Calculated properties

* amorphous SiO2 with 4.1 Si-CH3 per nm², surface Si atom (bonded to 3 O, and to C of the adsorbate; 1.9 Å below the adsorbate-free surface's top heavy atom) beside reacted C2H4 (turned into C3H7 (with CH3 from the slab, on Si)), coverage 0.69 per nm²: r2SCAN+rVV10 (remark: one small patch, and a learned potential made the glass; other products may be lower) minimum bond distance r_min(Si–O) 1.62 Å, Si-O bond length (max) 1.66 Å, interatomic distance of the Si-C bond (substrate to adsorbate) 1.85 Å